Compound  Space group  System  Theory  Remark  Result
monoclinic HfO2  P21/c  Ti on Hf's site next to interstitial N, net spin 0 μB at charge -1 and 1 μB at charge -2, in a metastable form at charge -1  r2SCAN  one charge is never the lowest (negative U); from an extrapolated curve; such barriers missed their lab check, and real ones can be far lower  classical thermal barrier for electron capture from the 1D configuration-coordinate model, starting charge state -1 0.01 eV
amorphous SiO2 with 4.1 Si-CH3 per nm²  -  O atom (in NO; bonded to N, and to Si of the surface) of reacted NO (turned into CH3NO (with CH3 from the slab, on Si)), coverage 0.69 per nm²  r2SCAN ΔSCF on r2SCAN+rVV10 geometries  its lab check passed, but had no case like this; one small patch, and a learned potential made the glass; other products may be lower  O 1s core ionization energy (relative to the vacuum level of the surface with no adsorbate, calibrated using one experimental peak) 538.28 eV; XPS chemical shift of O 1s from the substrate component 0.95 eV; initial-state part of BE(O 1s) − BE(substrate O 1s) 1.04 eV; final-state contribution to the O 1s core-level shift relative to the substrate peak -0.09 eV